formula	space group	system	functional	remark	mean electron mass [m_e]
Y2C3N6	C2/m	-	r2SCAN meta-GGA	-	0.80
CaK2S4Sn	P2/m	-	r2SCAN meta-GGA	-	0.28
Rb2S4SnTh	P2/m	-	HISS+SOC	-	0.70
CsPd2H	Fd-3m	-	DFT (PBEsol)	-	0.48
AgAl2AuO4	P-3m1	m/n superlattice, m = 2, n = 2	r2SCAN meta-GGA	-	0.63
BrCd2ClF4Rb2	I4mm	-	r2SCAN meta-GGA	-	0.44
Ca2N2Sr	P-3m1	-	r2SCAN+rVV10	-	0.27
K2MnCl4Br2	I4/mmm	-	r2SCAN+rVV10	-	0.74
BrCl2Tl	Cm	-	r2SCAN meta-GGA	-	0.55
MgPb3Sn2Te6	C2/m	-	r2SCAN meta-GGA	doubtful	0.21
AlF4Ga3O4	P3m1	-	r2SCAN+D3(BJ)	-	0.36
Mg5HgO6	P2/m	-	r2SCAN meta-GGA	-	0.35